Computed values

[DFT (r2SCAN)] ordered Pt₂Ge₀.₅Si₀.₅ (space group C2/m, no. 12), neutral Pt_Ge, pure-element reservoirs, 24-atom supercell: formation energy = 2.5 eV
[MACE-MPA-0 (machine-learned potential)] Li₄TaNb₃O₁₂ (space group R3, no. 146): shear modulus (Hill average) = 56.68 GPa, Young's modulus (Hill average) = 143.1 GPa, highest zone-centre vibration of the computed cell = 867.3 cm⁻¹, energy of mixing from LiNbO3 and LiTaO3 in the R3c structure = -4.057 meV/atom, Poisson's ratio (Hill average) = 0.262, longitudinal speed of sound in a polycrystal = 5.874 km/s